DFT results

Task: estimate the DFT-PBEsol result for AgAlIBr3 [No. 1].
Answer: mean atomic volume 34.0 Å3/atom

Task: estimate the PBEsol+SOC result for HoFe3Cu2 [No. 191].
Answer: net spin moment 1.56 μB per atom

Q: What does hybrid DFT (HSE06) give for Ni2CuSb [No. 123]?
A: The DOS near EF (about ±0.2 eV) is 0.396 states/eV per atom.

Q: What does hybrid DFT (HSE06) give for Ti6CdSn [No. 25]?
A: The DOS near EF (about ±0.2 eV) is 0.455 states/eV per atom.

Task: estimate the PET-OMat-S (machine-learned potential) result for NpCo2Ge2 [I4/mmm] (remark: without LO-TO splitting).
Answer: highest Γ-point phonon frequency 289 1/cm

Q: What does hybrid DFT (HSE06) give for ScAgZnAl [F-43m]?
A: The single-crystal elastic constant C44 is 60.71 GPa, the polycrystalline Poisson's ratio ν (Hill average) is 0.321, the aggregate compressional wave velocity VP is 4.912 km s⁻¹, the transverse acoustic velocity vT in polycrystalline form is 2.522 km s⁻¹ and the θD^el is 325.8 K.

Task: estimate the hybrid DFT (HSE06) result for Cs2RbMg12As9 [Cmmm].
Answer: calculated direct gap Eg,dir 1.824 eV

Task: estimate the DFT-PBEsol result for Cd3Hg2Zn3S8 [P3m1] (-0.5% uniaxial strain along [0001]).
Answer: mean atomic volume 22.8 Å3/atom